First-principles data

Q: What does r²SCAN+U+V (U and V by linear response) give for Rb₂NiAs₂ (space group Cmcm) (element: Ni)?
A: The highest r2SCAN+U+V on-site magnetic moment is 0.00 Bohr magnetons.

Task: estimate the r²SCAN+U+V (U and V by linear response) result for Mo₂O₅ (space group Pmmn) (element: Mo).
Answer: highest r2SCAN+U+V on-site magnetic moment 0.40 Bohr magnetons